Computed values

the Boltzmann equation for a metal (r2SCAN, scaled by Ziman's formula, with PBEsol's spin-orbit correction) run on CuGeAsTe (R3m, rhombohedral) finished: phonon-limited resistivity at 77 K from the Ziman formula (r2SCAN, including any spin-orbit correction) = 9.74 uOhm cm
the Boltzmann equation for a metal (r2SCAN, scaled by Ziman's formula, with PBEsol's spin-orbit correction) run on ScTiTaMoC4 (P63mc, hexagonal), spin-orbit: if heavy finished: phonon-limited resistivity at 77 K from the Ziman formula (r2SCAN, including any spin-orbit correction) = 3.89 uOhm cm
the Boltzmann equation for a metal (r2SCAN, scaled by Ziman's formula, with PBEsol's spin-orbit correction) run on potassium hafnium nitride KHf4N5 (R-3m, rhombohedral), spin-orbit: if heavy finished: phonon-limited resistivity at 77 K from the Ziman formula (r2SCAN, including any spin-orbit correction) = 11.01 uOhm cm
the Boltzmann equation for a metal (r2SCAN, scaled by Ziman's formula, with PBEsol's spin-orbit correction) run on Hf2ZrB4C (R-3m, rhombohedral), spin-orbit: if heavy finished: phonon-limited resistivity at 77 K from the Ziman formula (r2SCAN, including any spin-orbit correction) = 0.49 uOhm cm
the Boltzmann equation for a metal (r2SCAN, scaled by Ziman's formula, with PBEsol's spin-orbit correction) run on Lu4SiAsSe2 (I-4m2, tetragonal), spin-orbit: if heavy finished: phonon-limited resistivity at 77 K from the Ziman formula (r2SCAN, including any spin-orbit correction) = 3.04 uOhm cm
the Boltzmann equation for a metal (r2SCAN, scaled by Ziman's formula, with PBEsol's spin-orbit correction) run on KBaCu2Sb2 (P4mm) finished: phonon-limited resistivity at 77 K from the Ziman formula (r2SCAN, including any spin-orbit correction) = 17.21 uOhm cm
the Boltzmann equation for a metal (r2SCAN, scaled by Ziman's formula, with PBEsol's spin-orbit correction) run on Hf2As3Se (P4mm, tetragonal), spin-orbit: if heavy finished: phonon-limited resistivity at 77 K from the Ziman formula (r2SCAN, including any spin-orbit correction) = 3.00 uOhm cm
the Boltzmann equation for a metal (r2SCAN, scaled by Ziman's formula, with PBEsol's spin-orbit correction) run on Pd2CuSn4 intermetallic (R-3m, rhombohedral), spin-orbit: if heavy finished: phonon-limited resistivity at 77 K from the Ziman formula (r2SCAN, including any spin-orbit correction) = 3.06 uOhm cm
the Boltzmann equation for a metal (r2SCAN, scaled by Ziman's formula, with PBEsol's spin-orbit correction) run on Y2SbTe3 (P-4m2, tetragonal), spin-orbit: if heavy finished: phonon-limited resistivity at 77 K from the Ziman formula (r2SCAN, including any spin-orbit correction) = 4.17 uOhm cm
the Boltzmann equation for a metal (r2SCAN, scaled by Ziman's formula, with PBEsol's spin-orbit correction) run on ScTi2Os3 intermetallic (P4/mmm, tetragonal), spin-orbit: if heavy finished: phonon-limited resistivity at 77 K from the Ziman formula (r2SCAN, including any spin-orbit correction) = 0.95 uOhm cm
the Boltzmann equation for a metal (r2SCAN, scaled by Ziman's formula, with PBEsol's spin-orbit correction) run on hafnium titanium aluminum silicide HfTiAl5Si (Pmm2, orthorhombic), spin-orbit: if heavy finished: phonon-limited resistivity at 77 K from the Ziman formula (r2SCAN, including any spin-orbit correction) = 1.32 uOhm cm
the Boltzmann equation for a metal (r2SCAN, scaled by Ziman's formula, with PBEsol's spin-orbit correction) run on tantalum arsenide Ta5As4 (I4/m, tetragonal) finished: phonon-limited resistivity at 77 K from the Ziman formula (r2SCAN, including any spin-orbit correction) = 10.05 uOhm cm
the Boltzmann equation for a metal (r2SCAN, scaled by Ziman's formula, with PBEsol's spin-orbit correction) run on PdPtBe4 intermetallic (F222, orthorhombic), spin-orbit: if heavy finished: phonon-limited resistivity at 77 K from the Ziman formula (r2SCAN, including any spin-orbit correction) = 1.70 uOhm cm
the Boltzmann equation for a metal (r2SCAN, scaled by Ziman's formula, with PBEsol's spin-orbit correction) run on LuPd2Ag2 intermetallic (Cmmm, orthorhombic), spin-orbit: if heavy finished: phonon-limited resistivity at 77 K from the Ziman formula (r2SCAN, including any spin-orbit correction) = 1.31 uOhm cm
the Boltzmann equation for a metal (r2SCAN, scaled by Ziman's formula, with PBEsol's spin-orbit correction) run on osmium boride Os2B (P63/mmc, hexagonal), spin-orbit: if heavy finished: phonon-limited resistivity at 77 K from the Ziman formula (r2SCAN, including any spin-orbit correction) = 1.14 uOhm cm
the Boltzmann equation for a metal (r2SCAN, scaled by Ziman's formula, with PBEsol's spin-orbit correction) run on tantalum boride Ta3B8 (P6/mmm, hexagonal), spin-orbit: if heavy finished: phonon-limited resistivity at 77 K from the Ziman formula (r2SCAN, including any spin-orbit correction) = 1.72 uOhm cm
the Boltzmann equation for a metal (r2SCAN, scaled by Ziman's formula, with PBEsol's spin-orbit correction) run on TaZn2 Laves phase finished: phonon-limited resistivity at 77 K from the Ziman formula (r2SCAN, including any spin-orbit correction) = 5.00 uOhm cm
the Boltzmann equation for a metal (r2SCAN, scaled by Ziman's formula, with PBEsol's spin-orbit correction) run on rhodium iridium arsenide RhIrAs (F-43m, cubic), spin-orbit: if heavy finished: phonon-limited resistivity at 77 K from the Ziman formula (r2SCAN, including any spin-orbit correction) = 0.83 uOhm cm
the Boltzmann equation for a metal (r2SCAN, scaled by Ziman's formula, with PBEsol's spin-orbit correction) run on La2SbTe (R-3m, rhombohedral), spin-orbit: if heavy finished: phonon-limited resistivity at 77 K from the Ziman formula (r2SCAN, including any spin-orbit correction) = 4.38 uOhm cm
the Boltzmann equation for a metal (r2SCAN, scaled by Ziman's formula, with PBEsol's spin-orbit correction) run on scandium tin telluride Sc2SnTe (R-3m, rhombohedral), spin-orbit: if heavy finished: phonon-limited resistivity at 77 K from the Ziman formula (r2SCAN, including any spin-orbit correction) = 3.58 uOhm cm
the Boltzmann equation for a metal (r2SCAN, scaled by Ziman's formula, with PBEsol's spin-orbit correction) run on ScZr4Os5 intermetallic (R-3m, rhombohedral), spin-orbit: if heavy finished: phonon-limited resistivity at 77 K from the Ziman formula (r2SCAN, including any spin-orbit correction) = 0.53 uOhm cm
the Boltzmann equation for a metal (r2SCAN, scaled by Ziman's formula, with PBEsol's spin-orbit correction) run on HfSiTe (I4/mmm), spin-orbit: if heavy finished: phonon-limited resistivity at 77 K from the Ziman formula (r2SCAN, including any spin-orbit correction) = 3.50 uOhm cm
the Boltzmann equation for a metal (r2SCAN, scaled by Ziman's formula, with PBEsol's spin-orbit correction) run on indium bismuth telluride In2BiTe (P4/mmm, tetragonal), spin-orbit: if heavy finished: phonon-limited resistivity at 77 K from the Ziman formula (r2SCAN, including any spin-orbit correction) = 7.52 uOhm cm
the Boltzmann equation for a metal (r2SCAN, scaled by Ziman's formula, with PBEsol's spin-orbit correction) run on TaW3 (Fm-3m), spin-orbit: if heavy finished: phonon-limited resistivity at 77 K from the Ziman formula (r2SCAN, including any spin-orbit correction) = 0.67 uOhm cm